| crystal | system | theory | remark | result |
|---|---|---|---|---|
| low-density amorphous structure of InGaZnO4 at 5.53 grams per cubic centimetre | O atom (of those within 4 Å) whose 1s level changes most at an O vacancy (charge 0) | r²SCAN ΔSCF | not checked against measurements; a learned potential made the glass; some sites may ionize in a larger cell; some sites include a lasting rearrangement of the glass | core-level O 1s binding-energy shift (relative to its element's mean in the defect-free film, mean over the 4 sites where it's bonded to 1 In and 2 Ga) 0.23 eV; core-level O 1s binding-energy shift (relative to its element's mean in the defect-free film, mean over the 7 sites where it's bonded to 1 In, 1 Ga and 1 Zn) -0.17 eV |
| α-cristobalite SiO2(101) surface with 4.9 single silanol groups per nm² | O atom (in C6H20HfN3O3Sn; bonded to H and Hf; one of 2 alike) of the adsorbed product of the step Hf-O-H* + Sn(NMe2)4 → Hf-O-Sn(NMe2)3* + HNMe2 (earlier: HfCl4 binds at O-H and loses Cl as HCl, then H2O replaces the grafted group's Cl with OH, releasing HCl (three times)), at a coverage of 0.61/nm² | PBEsol ΔSCF on r²SCAN+rVV10 geometries | not checked against measurements; the product may have lower forms | core-level O 1s binding-energy shift (relative to O bonded to 2 H in gaseous H2O) -2.47 eV |